1. ordered CaZr₀.₅Ti₀.₅N₂(111) surface in P2/m, No. 10, terminated by 2 N over Ca₂ZrTi, from the bulk band edges: r2SCAN electron affinity 2.81 eV
2. ordered BeGeAs₁.₅P₀.₅(100) surface in C2, No. 5, terminated by half a plane of As over BeGe: r2SCAN surface energy 1.06 J/m²
3. BaCu₂GeSe₄ in P3₁21, No. 152, Nd substituting for Cu: r²SCAN+rVV10 with HSE06 band edges (remark: further charges may be stable) emission width at 300 K (hole capture at charge 0) 0.28 eV
4. quartz-type GeO₂, complex of Al substituting for Ge and N substituting for O: r2SCAN transition level above valence band (+1/0) 1.20 eV, transition level above valence band (0/-1) 2.06 eV, transition level above valence band (-1/-2) 3.48 eV
5. (H₃O)CdCl₃(001) surface in Pnma, No. 62, terminated by H over O: r²SCAN+rVV10 tensile surface stress averaged over directions 0.1 N/m
6. ordered Mg₀.₄Hg₀.₂Zn₀.₄Se(1110) surface in I4̄m2, No. 119, terminated by Mg₂HgZn₂Se₅ over Mg₂HgZn₂Se₅: r²SCAN+rVV10 tensile surface stress averaged over directions 0.2 N/m
7. wurtzite ZnO in P6₃mc, No. 186, complex of Na substituting for Zn and an interstitial H atom: r2SCAN (remark: a level of Na_Zn may be missing) binding energy (positive if they attract) (Na_Zn(-1) + H_i(+1) → Na_Zn–H_i(0)) 0.96 eV
8. Sc₅Ti₃N₈(011̄2) surface in R3̄m, No. 166, terminated by Sc₂Ti₂N₄ over Sc₃TiN₄: r2SCAN work function 2.50 eV
9. 4H-SiC, complex of Cl substituting for C and P substituting for Si: HSE06 (remark: Cl_C–P_Si(+4) may not be converged; shallow levels aren't counted) highest stable charge 4 e
10. Rb₃Ta(O₂)₄(101) surface in I4̄2m, No. 121, terminated by half a plane of Rb over O, from the bulk band edges: HSE06 ionization energy 5.04 eV
11. marcasite-type RuAs₂(110) surface in Pnnm, No. 58, terminated by As over As and 2 Ru: r2SCAN surface energy 1.58 J/m²
12. K2Ag4S3 in C2/m, Fe on Ag's site, site 4i at 0.49 0 0.62: r²SCAN with HSE06 band edges (remark: further charges may be stable) unpaired electrons (charge +2) 5, unpaired electrons (charge +1) 4
13. In₂AlSb₃ in I4̄m2, No. 119, Si substituting for Al, at the chemical potential limit most favorable to the defect: r²SCAN+rVV10 with HSE06 band edges formation energy with Fermi level in mid gap 0.89 eV
14. Li₂W₂O₇ in P1̄, No. 2, O-site vacancy, Wyck. 2i, x/a = 0.08, y/b = 0.71, z/c = 0.87: DD-RSH-CAM transition level above valence band (+2/+1) 4.11 eV, transition level below conduction band (+2/+1) 2.77 eV, transition level above valence band (+1/0) 5.83 eV, transition level below conduction band (+1/0) 1.05 eV
15. antifluorite Mg₂Ge(331) surface, terminated by Mg over Ge: r2SCAN outer atoms move out from slab middle (Mg) -0.13 Å
16. La₂SbTe in P4/mmm, No. 123, La diffusing interstitially, path: the easiest: r²SCAN+rVV10 on a learned potential's paths migration barrier 0.45 eV